an isolated pair of neutral Os and Tl atoms, lowest electronic state found, relative to the separate atoms by scalar-relativistic ωB97M-V (remark: not checked against measurements; lacks spin-orbit coupling, which matters here) -> interatomic potential at 1.2 Å 145.9 eV, interatomic potential at 1.3 Å 95.57 eV, interatomic potential at 1.4 Å 62.86 eV, interatomic potential at 1.5 Å 41.40 eV, interatomic potential at 1.6 Å 27.19 eV, interatomic potential at 1.8 Å 11.05 eV
an isolated pair of neutral Hf and Tl atoms, lowest electronic state found, relative to the separate atoms by scalar-relativistic MP2 (remark: not checked against measurements; lacks spin-orbit coupling, which matters here) -> interatomic potential at 2.2 Å 0.904 eV, interatomic potential at 2.4 Å -0.288 eV, interatomic potential at 2.6 Å -1.080 eV
La + Pb system (two neutral atoms in free space), lowest electronic state found, relative to the separate atoms by scalar-relativistic CCSD(T) (remark: not checked against measurements; lacks spin-orbit coupling, which matters here) -> interatomic potential at 2.2 Å 2.355 eV, interatomic potential at 2.4 Å -0.188 eV, interatomic potential at 2.6 Å -1.253 eV
Lu + Ta system (two neutral atoms in free space), lowest electronic state found, relative to the separate atoms by scalar-relativistic PBE0 (remark: not checked against measurements) -> interatomic potential at 0.4 Å 9849.9 eV, interatomic potential at 0.45 Å 6839.3 eV, interatomic potential at 0.5 Å 4833.1 eV, interatomic potential at 0.6 Å 2473.4 eV, interatomic potential at 0.7 Å 1318.9 eV, interatomic potential at 0.8 Å 742.7 eV
Os + Hg system (two neutral atoms in free space), lowest electronic state found, relative to the separate atoms by scalar-relativistic LDA (remark: not checked against measurements) -> interatomic potential at 1 Å 336.1 eV, interatomic potential at 1.1 Å 211.0 eV